Computed values

According to PBEsol, a 2D sheet of Ti2Se3S (remark: doubtful: it includes the strain energy of another functional's geometry) has a mixing enthalpy ΔH_mix with respect to TiS2 and TiSe2 in the same 2D structure of -4.674 meV atom⁻¹.